Task: estimate the PBEsol result for WCrO6 [No. 35] (+5.4% [010]/[001] shear strain).
Answer: electron band mass 0.92 mₑ

Task: estimate the PBE result for cubic LaAlO3 [No. 221].
Answer: electron band mass 0.56 mₑ

Task: estimate the PBE+D3(BJ) result for CdZnGa4O8 [No. 12] (biaxially strained by -0.5% in the (001) plane).
Answer: electron band mass 0.19 mₑ

Task: estimate the RPBE result for ordered InP0.8Sb0.2 [No. 82].
Answer: electron band mass 0.05 mₑ

Q: What does mBJ give for ordered Hf0.75Zr0.25O2 [No. 115]?
A: The electron band mass is 1.72 mₑ.

Q: What does PBEsol give for MgCd2ZnO4 [No. 6] (+1.6% (100) biaxial strain, out-of-plane dimension fixed)?
A: The electron band mass is 0.13 mₑ.

Q: What does WC give for phenacite-type Ge3N4 (biaxially strained by +2.4% in the (0001) plane)?
A: The electron band mass is 0.20 mₑ.

Task: estimate the PBE result for Ba2SrSi6N2O12 [No. 143].
Answer: electron band mass 0.48 mₑ

Q: What does WC give for ordered Mg0.5Zn0.5Se [No. 166] (remark: doubtful: the gap is so narrow that the bands may be inverted)?
A: The electron band mass is 0.21 mₑ.

Q: What does PBEsol give for Cs2PbGeI6 [No. 225]?
A: The electron band mass is 0.12 mₑ.

Q: What does r2SCAN give for Ba2GaPO6 [No. 25]?
A: The electron band mass is 0.33 mₑ.

Task: estimate the TPSS result for Sr2HfSnO6 [No. 87].
Answer: electron band mass 0.37 mₑ

Task: estimate the PBEsol result for CaSnO3 [No. 148] (12 GPa).
Answer: electron band mass 0.38 mₑ

Q: What does PBE give for ordered MgSe0.25Te0.75 [No. 156]?
A: The electron band mass is 0.20 mₑ.

Q: What does WC give for Al3P2As [No. 156]?
A: The electron band mass is 0.32 mₑ.

Q: What does PBE+rVV10L give for 4H-SiC (+1.6% (11-20) biaxial strain, out-of-plane dimension fixed)?
A: The electron band mass is 0.35 mₑ.
As measured, unstrained SiC (4H, P63mc) has an electron mass of 0.36 m_e (conductivity).